Neutral V_Mg (site 2 of 3) in tetragonal Mg5Sr (P4/mmm) (54-atom cell, Mg-rich) was studied in GGA-PBEsol (remark: doubtful), where its defect formation enthalpy ΔHf equals 0.60 eV.